Computed values

We ran HSE06-D3(BJ)//r2SCAN+rVV10 on a neutral Al atom on C's site in unterminated diamond(001) surface in its 2×1 reconstruction (A = 1.01 nm² per surface cell) (remark: r2SCAN+rVV10 missed its lab check; a structure isn't fully relaxed; its electronic state is in doubt) and found that its E_seg(9→4), inter-row site, negative = favourable is -1.97 eV.